We ran DFT-PBEsol on rocksalt MgO with 4 Mg replaced by Be in a supercell of 16 formula units (one quasi-random cell, (111) film at -2% biaxial strain, space group P1, pseudocubic axes a ≤ b ≤ c, single domain at 0 K and fixed strain) (remark: not checked against measurements; for one orientation of the dopants; r2SCAN+rVV10 missed a lab check of how strain shifts anatase's soft mode; r2SCAN+rVV10 misses the rise in permittivity seen in real (Be,Mg)O films) and found that its out-of-plane polarization change ΔP⊥ under a field of 1 MV/cm applied in the softer sense is 0.86 μC/cm2 and its energy density ∫E dP on charging to 1 MV/cm in the softer of the two out-of-plane directions is 0.43 J/cm³. We ran DFT-PBEsol on perovskite-type SrTiO₃ ((111) film clamped to the lattice of BaSnO3, space group Cc, pseudocubic axes a ≤ b ≤ c, single domain at 0 K and fixed strain) (remark: the same calculation in r2SCAN+rVV10 missed its lab check; the cell is polar, so this may be a frozen ferroelectric's response; r2SCAN+rVV10 missed a lab check of how strain shifts anatase's soft mode; omits the quantum motion that keeps real SrTiO3 non-polar) and found that its out-of-plane polarization change ΔP⊥ under a field of 1 MV/cm applied in the softer sense is 2.85 μC/cm2 and its energy density ∫E dP on charging to 1 MV/cm in the softer of the two out-of-plane directions is 1.43 J/cm³. When oxygen-deficient Al-doped rutile TiO₂ (2 Ti-site Al and 1 O vacancy in 16 f.u.) ((110) layer lattice-matched by strain to SnO₂, lowest in energy of the arrangements tried, space group P1, parent rutile cell axes with a ≤ b, single domain under constant strain at 0 K) is calculated with DFT-PBEsol (remark: the same calculation in r2SCAN+rVV10 missed its lab check; the rutile cell can't hold a distortion that may lower it; for one orientation of the dopants; the cell is polar, so this may be a frozen ferroelectric's response; r2SCAN+rVV10 missed a lab check of how strain shifts anatase's soft mode; undoped rutile TiO2 comes out much too soft), the out-of-plane polarization change ΔP⊥ under a field of 1 MV/cm applied in the softer sense is 3.25 μC/cm2 and the energy density ∫E dP on charging to 1 MV/cm in the softer of the two out-of-plane directions is 1.63 J/cm³. When Hf-doped SrTiO₃ perovskite (1 Hf replacing Ti per 4 f.u.) (coherent epitaxial (110) film on SrRuO₃, P1 symmetry, pseudocubic a ≤ b, single-domain state at 0 K and constant strain) is calculated with r²SCAN+rVV10 with PBEsol's Born charges and ε∞ (remark: this method missed its lab check; for one orientation of the dopants; seems to include a switch that may be irreversible; the cell is polar, so this may be a frozen ferroelectric's response; r2SCAN+rVV10 missed a lab check of how strain shifts anatase's soft mode; omits the quantum motion that keeps real SrTiO3 non-polar), the out-of-plane polarization change ΔP⊥ under a field of 1 MV/cm applied in the softer sense is 18.96 μC/cm2 and the energy density ∫E dP on charging to 1 MV/cm in the softer of the two out-of-plane directions is 3.47 J/cm³. We ran r²SCAN+rVV10 with PBEsol's Born charges and ε∞ on Ba-doped SrTiO₃ perovskite (3 Ba replacing Sr per 4 f.u.) (lowest arrangement found, (111) film clamped to the lattice of SrRuO3, space group Pm, pseudocubic axes a ≤ b ≤ c, single domain at 0 K and fixed strain) (remark: this method missed its lab check; for one orientation of the dopants; the cell is polar, so this may be a frozen ferroelectric's response; r2SCAN+rVV10 missed a lab check of how strain shifts anatase's soft mode; omits the quantum motion that keeps real SrTiO3 non-polar) and found that its out-of-plane polarization change ΔP⊥ under a field of 1 MV/cm applied in the softer sense is 7.86 μC/cm2 and its energy density ∫E dP on charging to 1 MV/cm in the softer of the two out-of-plane directions is 4.50 J/cm³. When perovskite SrTiO3 with 3 Ba for Sr in 4 formula units (lowest arrangement found, (001) film at 0% biaxial strain, space group Pm, pseudocubic axes a ≤ b, single domain at 0 K and fixed strain) is calculated with DFT (LDA) (remark: the same calculation in r2SCAN+rVV10 missed its lab check; for one orientation of the dopants; seems to include a switch that may be irreversible; the cell is polar, so this may be a frozen ferroelectric's response; r2SCAN+rVV10 missed a lab check of how strain shifts anatase's soft mode; omits the quantum motion that keeps real SrTiO3 non-polar), the out-of-plane polarization change ΔP⊥ under a field of 1 MV/cm applied in the softer sense is 35.97 μC/cm2 and the energy density ∫E dP on charging to 1 MV/cm in the softer of the two out-of-plane directions is 3.08 J/cm³. We ran DFT (LDA) on oxygen-deficient Al-doped rutile TiO₂ (2 Ti-site Al and 1 O vacancy in 8 f.u.) (lowest arrangement found, (101) film strained 50% of the way to the lattice of RuO2, space group P1, the ideal rutile cell's axes, single domain at 0 K and fixed strain) (remark: the same calculation in r2SCAN+rVV10 missed its lab check; r2SCAN+rVV10 missed a lab check of how strain shifts anatase's soft mode; undoped rutile TiO2 comes out much too soft) and found that its out-of-plane polarization change ΔP⊥ under a field of 1 MV/cm applied in the softer sense is 5.15 μC/cm2 and its energy density ∫E dP on charging to 1 MV/cm in the softer of the two out-of-plane directions is 2.57 J/cm³. We ran DFT-PBEsol on oxygen-deficient Ga-doped rutile TiO₂ (2 Ti-site Ga and 1 O vacancy in 8 f.u.) (most stable arrangement found, (110)-oriented film, 0% in-plane biaxial strain, P1 symmetry, axes of the ideal rutile cell, a ≤ b, monodomain, clamped-cell response at 0 K) (remark: the same calculation in r2SCAN+rVV10 missed its lab check; functionals disagree on whether it's polar; for one orientation of the dopants; the cell is polar, so this may be a frozen ferroelectric's response; r2SCAN+rVV10 missed a lab check of how strain shifts anatase's soft mode; undoped rutile TiO2 comes out much too soft) and found that its out-of-plane polarization change ΔP⊥ under a field of 1 MV/cm applied in the softer sense is 10.77 μC/cm2 and its energy density ∫E dP on charging to 1 MV/cm in the softer of the two out-of-plane directions is 5.70 J/cm³.